Calculated properties

Mg₃Na₂C₆Cl₈ (space group C2/m) was studied in r2SCAN+rVV10, where its elastic shear modulus equals 23 GPa and its Young's modulus E equals 59 GPa.
AlCoO₃ (space group R3̄) was studied in DFT (r2SCAN), where its elastic shear modulus equals 158 GPa and its Young's modulus E equals 396 GPa.